Calculated properties

CH₃CH₂CH₃ on the (100) surface of iridium by RPBE//rev-vdW-DF2 (remark: the same calculation in rev-vdW-DF2 missed its lab check) → chemisorption or physisorption energy (negative if bound) 0.21 eV, E_f (vs. CH₄(g), H₂(g)) 1.81 eV
hydroxylated wurtzite ZnO(0001), with 5.6 bridging OH per nm², surface O atom (bonded to H and Zn, and to Zn of the adsorbate; 0.7 Å above the adsorbate-free surface's top heavy atom) beside the adsorbed product of the step O-ZnEt* + OH → O-Zn(OH)* + Et (earlier: ZnEt2 binds at O-H and loses Et as C2H6), coverage 0.92 per nm² by r2SCAN on r2SCAN+rVV10 geometries (remark: the slab has an unscreened polarization field; the product may have lower forms) → net Bader charge of the oxygen atom in the ground state -1.27 e, q_Bader(O) with the core hole (hole charge included) -0.79 e
ferroelectric orthorhombic HfO₂, pair made of substitutional Ti on the Hf site and substitutional Si on the Hf site (Ti_Hf–Si_Hf), charge -3, spin 3/2, about C1 symmetry, nucleus: O with 1 Si at 1.67 Å, 1 Hf at 2.11 Å and 1 Ti at 2.20 Å, 2.2 Å from the atom with the most spin by PBEsol on HSE06 geometries (remark: a state with opposed spins is lower; the ground state is unsure; the electron may be partly the host's own) → isotropic hyperfine interaction with the oxygen-17 nucleus -13.5 MHz, anisotropic part b of the ¹⁷O hyperfine interaction (A∥ = a_iso + 2b) -2.56 MHz, N↑ − N↓ in the atom's Voronoi cell 0.086 electrons
HfCp(NMe2)3 adsorbed on fluorinated rutile SnO2(110), with 4.7 terminal F and 4.7 bridging F per nm², molecularly adsorbed at 0.78 per nm² by r2SCAN+rVV10 (remark: the gap nearly closes, so it's sensitive to the cell and method; at best metastable, as a reacted form is lower in r2SCAN+rVV10) → net charge of the adsorbed species by Bader partitioning 0.97 e, vacuum level shift ΔE_vac due to adsorption -3.87 eV, magnitude of the net Hirshfeld spin moment on the adsorbate 0.97 μB
α-quartz SiO2(0001) with 9.7 geminal silanols per nm², after 6.3 exchanges per nm² of OH for F, one impact of a neutral 50 eV Ar atom, incident along the normal, on a line that passes 0.42 Å from F at the top and 1.70 Å from H 0.1 Å below the top, slab at 0 K by r2SCAN (remark: not checked against measurements; a longer run might end differently; one trajectory, not a mean) → net energy change of the relaxed slab plus any departed species at rest, relative to the pristine slab and the free projectile 0.28 eV
P_Ru substitutional defect in amorphous Ru₅₀Ti₅₀, mean value over the sites sampled by r2SCAN (remark: not checked against measurements; a learned potential made the glass; sites were chosen for an easy hop of the host's atom) → solute–vacancy binding energy for an adjacent Ru vacancy (positive = attraction) 0.11 eV, activation barrier for a jump into an adjacent vacant Ru site 0.48 eV
fluorinated bixbyite In2O3(111), with 3.4 F per nm², ligand transfer F* + HBr → Br* + HF, which hands Br to a top In atom (originally bonded to 3 O and 3 F), 1.78 nm² cell by rev-vdW-DF2//r2SCAN+rVV10 (remark: r2SCAN+rVV10 missed its lab check on barriers; a barrierless path may exist; the reagent may bind far more strongly at the surface's O) → activation energy E_a, referenced to the adsorbed state 0.42 eV
gaseous InBr3(SMe2), name: tribromo(dimethyl sulfide)indium by CCSD(T)//ωB97X-D3(BJ) (remark: not checked against measurements; DFT may falsely share the charge between the ion's pieces) → IP_ad (cation is a complex of weakly interacting fragments) 9.16 eV
rhombohedral perovskite LaAlO₃, pair made of the La vacancy and substitutional Si on the Al site (V_La–Si_Al), most stable geometry for each charge state by HSE06 (remark: rough, as the host's stress is far from linear; the supercell may bias an open shell's anisotropy; it may have changed its form; not checked against measurements) → strain-induced shift in formation energy for the lowest-energy defect orientation, uniaxial stress along [100], +1% strain, q = -1, E_F = E_VBM -10 meV
H at an interstitial site in amorphous In-Sn oxide (In:Sn = 5:1 at. ratio), mean across sites by r2SCAN (remark: a learned potential made the glass; not checked against measurements; the RPA puts such levels lower in energy) → E_c − E(+1/-1) (q = -1: hydride only) -1.64 eV
indium gallium oxide (amorphous, 2 In per 1 Ga), O atom (bonded to 2 In and 1 Ga at 1.84 to 2.10 Å), defect-free quenched configuration #4 by r2SCAN with semicore states (remark: such values missed their lab check; a learned potential made the glass) → ¹⁷O quadrupole coupling constant (C_Q) 6.08 MHz
a single Ta adatom on bare AlN(10-10) by r2SCAN+rVV10 (remark: this method missed its lab check on metal adatoms; a lower site may have been missed; one such structure, met by chance) → ΔE_ads relative to the free atom, after incorporation into or rearrangement of the surface -5.094 eV
clean (100)-oriented TiN surface, surface Ti atom (bonded to 5 N, and to F of the adsorbate; 0.1 Å below the adsorbate-free surface's top heavy atom) beside intact adsorbed CH3F, adsorbate coverage of 0.86 per nm² by r2SCAN ΔSCF on r2SCAN+rVV10 geometries (remark: its lab check passed, but had no case like this) → XPS chemical shift of Ti 2p3/2 from the substrate component 0.14 eV, initial-state contribution to the Ti 2p3/2 core-level shift relative to the substrate peak 0.23 eV, core-hole screening contribution to the Ti 2p3/2 BE shift relative to the substrate signal -0.09 eV
sapphire (Al₂O₃), substitutional C on the Al site (C_Al), total magnetic moment 2 μB for q = +3 and 1 μB for q = +2 by HSE06 → total mass-weighted distortion ΔQ (+3/+2) 1.57 amu^½ Å, maximum ionic displacement between the +3 and +2 charge states 0.14 angstrom
amorphous mixed oxide of indium, gallium and zinc in the atomic proportions 10:1:1, 6 Ga atoms, defect-free quenched configuration #6 by r2SCAN with semicore states (remark: such values missed their lab check; a learned potential made the glass) → average magnitude of the ⁷¹Ga quadrupole coupling constant C_Q over all Ga atoms 18.2 MHz, ⁷¹Ga QCC C_Q (mean magnitude over the 4 atoms with oxygen coordination number 4) 15.7 MHz
amorphous mixed oxide of indium, gallium and zinc in the atomic proportions 2:2:1, O atom (of a hydroxyl; neighbours Ga at 1.97 Å (which has 5 O), Ga at 1.99 Å (5 O), Zn at 2.37 Å (5 O); H at 0.990 Å; 0.99 Å from the defect) at interstitial H (charge +1; as a hydroxyl; nearest metals Ga at 2.3 Å, Ga at 2.5 Å, Ga at 2.5 Å, In at 2.6 Å and Zn at 3.0 Å), 1 eV broadening, energies calibrated against the measured ZnO peak by r2SCAN with half a core hole (remark: not checked against measurements; a learned potential made the glass) → oxygen K-edge photoabsorption cross section at peak 1 of 4 0.93 Mb, O K-edge absorption cross section at the 2nd of 4 peaks 1.30 Mb, O K-edge XAS peak height (absolute cross section, 3rd of 4 peaks) 0.99 Mb, O K-edge XAS peak cross-section (peak 4 of 4) 0.55 Mb